Computed values

Formula, Space group, Theory, Calculated band gap [eV]
Sr2AlNbO6, Fm-3m, HSE06, 4.52
GdYFe2O6, Pmc21, HSE06, 3.65
In2Se5, Cc, HSE06, 1.89
Ba7Cu8HgSi16O48, P1, HSE06, 3.65
triclinic Ba₈Sr₇Ca₈EuMo₈O₄₈, "P1, No. 1", HSE06, 0.76
cubic Cu₆Sn₄Si₆P₁₂S, "I4̄3m, No. 217", HSE06, 1.18
trigonal In₂SbSeS, "P3̄m1, No. 164", HSE06, 0.53
monoclinic InNHF, "P2₁, No. 4", HSE06+D3, 2.47
monoclinic Na₁₈MnV₅Cl₃₆, "P2, No. 3", HSE06, 1.88
ZnGaPS, R3m, HSE06, 2.78
tetragonal Cs₃Pb₄CuF₁₂, "I4̄2m, No. 121", HSE06, 2.66
triclinic BiHf₄Zr₃O₁₆, "P1, No. 1", HSE06, 1.61
rhombohedral YIn₇O₁₂, "R3̄, No. 148", r2SCAN, 2.06
tetragonal Li₃Ir₃In₂, "P4̄m2, No. 115", HSE06, 0.00
monoclinic NaCdAlS₃, "Cc, No. 9", r²SCAN+rVV10, 3.19
orthorhombic ZrSn₂O₆, "Cmmm, No. 65", HSE06, 3.40